Computed values

Formula	Space group	Case	experimental value	Method	Remark	Heat of formation [eV/atom]
Fr2MgF4	I4/mmm	-	-	HSE06	-	-3.10
PdPtZr2	Pmn2_1	-	-	SevenNet-l3i5 (machine-learned potential)	-	-0.88
Ge2PdPt4Si2Ti3	I4mm	-	-	PET-OMat-S (machine-learned potential)	-	-0.65
Li2H6PtO6	P-3	sheet, 1 layer	-	LDA	doubtful: it includes the strain energy of another functional's geometry	-1.34
K2Cd2STe2	C2/m	-	-	SevenNet-l3i5 (machine-learned potential)	-	-0.83
scheelite-type CaMoO4	I41/a	-	formation enthalpy -1546 kJ/mol (tetragonal, 298 K)	PBEsol	-	-2.61
CdPb4S5	I4/m	-	-	TM	doubtful: it includes the strain energy of another functional's geometry	-0.59
Au3La2Pd2	C2/m	-	-	SOGGA	-	-0.73
Sc2SbS	R3m	-	-	r2SCAN	-	-1.53
Ge4SiSn5	Cm	-	-	r2SCAN	-	0.05
Pd2Pt4V	C2/m	-	-	SevenNet-0 (machine-learned potential)	-	-0.26
PtRuTa2	I4/mmm	-	-	r²SCAN+D3(BJ)-ATM+SOC	-	-0.51
AgInY4	P4/mmm	-	-	LDA	doubtful: it includes the strain energy of another functional's geometry	-0.25
Ta2W	I4/mmm	-	-	PBEsol	-	-0.07
LuNbO6Sr2 double perovskite	-	-	-	PBEsol	-	-3.19
As4BeSi2Zn	C2	-	-	LDA	doubtful: it includes the strain energy of another functional's geometry	-0.18
CdPbO3	R-3	-	-	HSE06	-	-0.91
SrPt2Zn4	P42/mnm	-	-	GAM	doubtful: it includes the strain energy of another functional's geometry	-0.31
AlGa4N3P2	C2	-	-	PBEsol+D3	doubtful: it includes the strain energy of another functional's geometry	-0.47
La2Zn2SiGe	C2221	-	-	WC	doubtful: it includes the strain energy of another functional's geometry	-0.64
Ca6O7SV	F-43m	-	-	PBEsol	-	-2.66
ZnGeO3 (zinc metagermanate)	Ibam	-	-	MACE-MPA-0 (machine-learned potential)	doubtful: it relaxed to a cell whose proportions differ from the given one's by over 8%	-1.70
NiWO4	P2/c	-	formation enthalpy -1128.8 kJ/mol (monoclinic, 298 K)	r2SCAN	not the ground state	-1.99
Cd5OS4	I-4m2	-	-	r²SCAN+D3(BJ)	-	-0.89